Calculated properties

compound  system  functional  remark  A(¹³C) principal value (smallest in magnitude) [MHz]  ¹³C hyperfine principal value A_2 (intermediate in magnitude) [MHz]  largest-magnitude principal value of the ¹³C hyperfine tensor [MHz]  core-polarization correction to the ¹³C Fermi-contact hyperfine coupling [MHz]
diamond (carbon)  Mo at a substitutional site, charge 0, spin 1, about Td symmetry, nucleus: C with 4 C at 1.54 Å, 3.57 Å from the atom with the most spin, mean of 6 alike  HSE06 hybrid DFT  -  -0.41  -0.42  0.93  -0.01
4H-carborundum  S atom occupying a Si lattice site, 4H polytype, charge -1, spin 1/2, on the quasi-cubic site of Si, about Cs symmetry, nucleus: C with 1 S at 1.87 Å and 3 Si at 1.88 Å, 3.27 Å from the atom with the most spin  HSE06 hybrid DFT  rough, as it's sensitive to the k-mesh  47.3  47.3  85.2  -13.7